DFT results

## KAlSiO₄ in I4̄, #82, neutral point defect Siᵢ, 28-atom supercell, elemental reference states
DFT (r2SCAN) results
E_f: 4.53 eV

## Li₂H₂Zn₂C₂SeO₇ in Cm, #8, small pair separation
MACE-MPA-0 (machine-learned potential) results
pair interaction energy E_int (negative values indicate attraction): 0.193 eV